First-principles data

DFT-PBEsol run on Ga2Se2S (Cm) (remark: doubtful) finished: hole effective mass (harmonic mean over directions) = 0.760 m₀
DFT (LDA) run on TaNbMo3 (I4mm) finished: electronic DOS in a window of about ±0.2 eV centered on the Fermi energy = 0.547 states/eV per atom
DFT (LDA) run on TiSn3O8 (C222) finished: cell volume per atom = 12.9 Å³ per atom
hybrid DFT (HSE06) run on Nb4Rh4Sn3Sb (P-43m), -0.5% isotropic strain within the (111) plane finished: calculated band-gap energy = 0.00 eV
HSEsol run on ZrNb2C (Cmmm) finished: calculated band-gap energy = 0.00 eV
SevenNet-0+D3(BJ) (machine-learned potential) run on SrCaI4 (P2/m) finished: cell volume per atom = 41.6 Å³ per atom
hybrid DFT (HSE06) run on GdScO2 (R-3m), at a pressure of 4 GPa finished: net magnetic moment μ = 1.75 μB per atom
DFT (r2SCAN) run on BaSrPBr (R3m) finished: ΔEf = -1.85 eV atom⁻¹
r²SCAN+SOC run on Ta2Cu2In (I4/mmm) finished: calculated band-gap energy = 0.00 eV
DFT (r2SCAN) run on Ba2BiTaO6 (R-3), +1% isotropic strain within the (10-10) plane finished: εs = 126.8
TM run on Nb3W3Mo3Mn2Fe (Imm2) finished: electronic DOS in a window of about ±0.4 eV centered on the Fermi energy = 0.618 states/eV per atom, spin polarisation in the vicinity of the Fermi level = 17.65 %, maximum site-projected spin moment = 1.541 μB
DFT (r2SCAN) run on SnSi2 (I-4m2) finished: a-axis lattice constant = 4.107 angstrom, c lattice constant = 17.51 angstrom, ρ = 3.932 g/cm³, ⟨dNN⟩ = 2.493 angstrom, shortest Si nearest-neighbour distance = 2.419 angstrom, longest Si–X distance (X = first-shell neighbor) = 2.578 angstrom
OFR2 run on LaAuSn (P6_3mc), -2% isotropic strain within the (0001) plane finished: cell volume per atom = 25.2 Å³ per atom
hybrid DFT (HSE06) run on HfNbP (P-62m) finished: calculated band-gap energy = 0.00 eV
DFT (r2SCAN) run on ZnCuSi (F-43m), constrained to the AuCuSi lattice finished: electron-phonon coupling parameter = 0.432, conduction-electron mean free path at 300 K = 11.45 nm
LAK run on TaSiC2 (R3m) finished: cell volume per atom = 12.5 Å³ per atom
hybrid DFT (HSE06) run on BaBiS3 (Imma) finished: lowest zone-center optical phonon frequency (negative if imaginary) = -50.07 cm⁻¹
DFT (r2SCAN) run on WAu5 (R32) (remark: doubtful: the cells may be in different spin or electronic states, so their differences needn't come from the stated change) finished: ρ × λ parallel to the c axis = 11.09 10⁻¹⁶ Ω m²
DFT (LDA) run on TiSiC2 (P3m1) finished: Debye temperature ΘD from the average sound velocity = 688.1 K
SG4 run on KTlI2 (R3m) finished: C13 = 10.71 GPa, C33 = 24.43 GPa, C44 = 8.79 GPa, ν_VRH = 0.319, longitudinal wave velocity of the polycrystalline aggregate = 2.052 km/s, speed of sound (shear waves, polycrystal) = 1.059 km/s
DFT-PBEsol run on CrRh2Sn (I4/mmm), [110] axis strained uniaxially by +1% finished: net magnetic moment μ = 0.00 μB per atom
hybrid DFT (HSE06) run on Y3AuZn2 (P-3m1) (remark: without LO-TO splitting) finished: maximum zone-center phonon frequency (no LO-TO splitting) = 162 cm⁻¹
DFT (r2SCAN) run on KHI2 (R-3m) finished: hole effective mass (harmonic mean over directions) = 1.043 m₀
SOGGA run on HgMg3Se3Te (P3m1), +2.4% isotropic strain within the (11-20) plane (remark: without LO-TO splitting) finished: maximum zone-center phonon frequency (no LO-TO splitting) = 282 cm⁻¹